Computed values

model structure 2 for the SiO$_2$-on-Si(110) system, Si dangling bond (backed by three O) (charge +1; 3.2 Å into the amorphous SiO2 from the interface; nearest its centre are Si at 0.0 Å, O at 1.6 Å and O at 1.6 Å) in a stack / PBEsol on HSE06 geometries (remark: atoms' shifts narrowly missed their lab check; one small model of the interface) / Si 2p ΔBE due to the defect (initial state, single atom, r = 3.1 Å from the defect centre) 0.69 eV / Si 2p ΔBE due to the defect (initial state, single atom, r = 3.2 Å from the defect centre) 0.66 eV / Si 2p ΔBE due to the defect (initial state, single atom, r = 3.3 Å from the defect centre) 0.84 eV / Si 2p ΔBE due to the defect (initial state, single atom, r = 3.4 Å from the defect centre) 1.73 eV / O 1s ΔBE due to the defect (initial state, single atom, r = 3.6 Å from the defect centre) 0.61 eV / defect-induced initial-state O 1s binding-energy shift for one atom 3.7 Å from the defect center (lower-valued of 2 site types at that distance) 0.99 eV
model of the nitrided SiO$_2$–4H-SiC(11$\bar{2}$0) interface, Si dangling bond (backed by two C and one N) (charge 0; spin moment 1 μB; 0.7 Å into the 4H-SiC from the interface; nearest its centre are Si at 0.0 Å, N at 1.8 Å and C at 1.9 Å) in a stack / PBEsol on HSE06 geometries (remark: atoms' shifts narrowly missed their lab check; one small model of the interface) / Si 2p ΔBE due to the defect (initial state, single atom, r = 0.0 Å from the defect centre) 0.18 eV / N 1s ΔBE due to the defect (initial state, single atom, r = 1.8 Å from the defect centre) 0.06 eV / mean defect-induced chemical shift of the carbon 1s binding energy (initial state, 2 atoms at 1.9 Å from the defect centre) 0.11 eV / mean defect-induced chemical shift of the silicon 2p binding energy (initial state, 2 atoms at 3.0 Å from the defect centre) 0.01 eV / mean defect-induced chemical shift of the silicon 2p binding energy (initial state, 3 atoms at 3.1 Å from the defect centre) 0.01 eV / mean defect-induced chemical shift of the silicon 2p binding energy (initial state, 3 atoms at 3.2 Å from the defect centre) 0.00 eV
HfO2/SiO2 on Si(110), Si dangling bond (backed by three Si, a centre of the Pb family) (charge -1; 0.6 Å into the Si from the Si/SiO2 interface at the channel's lower face; nearest its centre are Si at 0.0 Å, Si at 2.3 Å and Si at 2.3 Å) in a stack / PBEsol on HSE06 geometries (remark: atoms' shifts narrowly missed their lab check; one small model of the interface) / Si 2p ΔBE due to the defect (initial state, single atom, r = 3.4 Å from the defect centre) -0.29 eV / O 1s ΔBE due to the defect (initial state, single atom, r = 3.6 Å from the defect centre) -0.23 eV / Si 2p ΔBE due to the defect (initial state, single atom, r = 3.6 Å from the defect centre) -0.32 eV / mean defect-induced chemical shift of the silicon 2p binding energy (initial state, 2 atoms at 3.7 Å from the defect centre) -0.31 eV / O 1s ΔBE due to the defect (initial state, single atom, r = 3.7 Å from the defect centre) -0.28 eV / O 1s ΔBE due to the defect (initial state, single atom, r = 3.8 Å from the defect centre) -0.29 eV